Computed values

Crystal  Case  Functional  Remark  Result
amorphous SiO2 with a surface OH concentration of 4.1 × 10¹⁴ cm⁻²  etch step (*O)3SiF + CF4(g) → (*O)2SiF2 + *OCF3 (CF4 breaking the Si-O back bond), Si center, neighbors before reaction F (1.58 Å), O (1.60 Å), O (1.61 Å) and O (1.63 Å), scission of the 1.63 Å bond, 1.45 nm² cell  transition-state theory on HSE06-D3(BJ)//r²SCAN+rVV10 with a CCSD(T) cluster correction  r2SCAN+rVV10 missed its lab check on barriers; one patch of a glass that a learned potential made; one site of one small amorphous model; the reference surface relaxed to a lower form; the surface is metastable, as it has a lower form  base-10 logarithm of the reaction rate in s⁻¹ per unoccupied site, starting from the gaseous reactant at 1 Torr and 25 °C -50.4; base-10 logarithm of the reaction rate in s⁻¹ per unoccupied site, starting from the gaseous reactant at 1 Torr and 250 °C -27.8; base-10 logarithm of the reaction rate in s⁻¹ per unoccupied site, starting from the gaseous reactant at 1 Torr and 600 °C -15.6; log10 of the forward rate constant (s⁻¹) at 25 °C, starting from the adsorbed reactant -44.1; log10 of the forward rate constant (s⁻¹) at 250 °C, starting from the adsorbed reactant -20.1; log10 of the forward rate constant (s⁻¹) at 600 °C, starting from the adsorbed reactant -7.3
amorphous Si3N4 with 4.3 F and 4.3 NH per nm²  etch step (*N)3SiF + FNO(g) → (*N)2SiF2 + *N(NO) (FNO breaking the Si-N back bond), at the Si that starts bonded to F at 1.58, N at 1.73, N at 1.77 and N at 1.80 Å, whose 1.77 Å bond breaks, 1.16 nm² cell  transition-state theory on HSE06-D3(BJ)//r²SCAN+rVV10  r2SCAN+rVV10 missed its lab check on barriers; a lower path may exist; its edge-sharing tetrahedra may be unusually reactive; one patch of a glass that a learned potential made; one site of one small amorphous model; the saddle may be that of another motion; the surface is metastable, as it has a lower form  base-10 logarithm of the reaction rate in s⁻¹ per unoccupied site, starting from the gaseous reactant at 1 Torr and 25 °C -8.1; base-10 logarithm of the reaction rate in s⁻¹ per unoccupied site, starting from the gaseous reactant at 1 Torr and 250 °C -4.3; base-10 logarithm of the reaction rate in s⁻¹ per unoccupied site, starting from the gaseous reactant at 1 Torr and 600 °C -2.1; log10 of the forward rate constant (s⁻¹) at 25 °C, starting from the adsorbed reactant -2.4; log10 of the forward rate constant (s⁻¹) at 250 °C, starting from the adsorbed reactant 3.4; log10 of the forward rate constant (s⁻¹) at 600 °C, starting from the adsorbed reactant 6.6
otherwise clean 2×2-reconstructed GaAs(111)A  reaction PH3(g) + CH3* → PH2* + CH4(g) (exchange with a surface group; the molecule's H atom bonds to the surface group's C atom, and the rest of the molecule stays on the surface) at a surface Ga atom, neighbouring As atom carrying H, lateral cell area 1.66 nm²  transition-state theory on ωB97M-V//r²SCAN+rVV10  not checked against measurements  log₁₀ of the rate of crossing the barrier from the gas, per free site, in s⁻¹, at p = 1 Torr and T = 400 °C -3.9; log₁₀ of the rate of crossing the barrier from the gas, per free site, in s⁻¹, at p = 1 Torr and T = 550 °C -2.8; log₁₀ of the rate of crossing the barrier from the gas, per free site, in s⁻¹, at p = 1 Torr and T = 700 °C -2.0; base-10 logarithm of the rate constant (s⁻¹) at 400 °C, with the adsorbed state as the initial state 2.0; base-10 logarithm of the rate constant (s⁻¹) at 550 °C, with the adsorbed state as the initial state 3.8; base-10 logarithm of the rate constant (s⁻¹) at 700 °C, with the adsorbed state as the initial state 5.0
fluorinated (10-10) facet of wurtzite-phase ZnO carrying 11.9 F per square nanometre  ligand transfer F* + CH3COOH → CH3COO* + HF, which hands CH3COO to a top Zn atom (originally bonded to 4 F and 1 O), 1.34 nm² supercell  transition-state theory on rev-vdW-DF2//r²SCAN+rVV10  r2SCAN+rVV10 missed its lab check on barriers; a lower path may exist; the products lie above the transition state; the surface is metastable, as it has a lower form  log10 of the rate per vacant site in s⁻¹ for barrier crossing from the gas phase, 1 Torr and 250 °C 4.3; log10 of the rate per vacant site in s⁻¹ for barrier crossing from the gas phase, 1 Torr and 350 °C 3.6; base-10 logarithm of the forward rate constant in s⁻¹ at 150 °C, with the adsorbed state as the initial state 6.8; base-10 logarithm of the forward rate constant in s⁻¹ at 250 °C, with the adsorbed state as the initial state 7.9; base-10 logarithm of the forward rate constant in s⁻¹ at 350 °C, with the adsorbed state as the initial state 8.7